Simulation summary

Formula & Symmetry & Functional & Result \\
\hline
Ca2Pd4InAs3 & P-4m2 & r2SCAN & Bader partial charge averaged over Ca sites 1.45 e; Bader partial charge averaged over Pd sites -0.52 e; Bader partial charge averaged over In sites 0.54 e; Bader partial charge averaged over As sites -0.45 e \\
Mg5Ir4Sn & C2/m & r2SCAN & reflectivity (450 nm) 49 %; reflectivity (550 nm) 55 %; reflectivity (633 nm) 61 %; reflectivity (650 nm) 62 % \\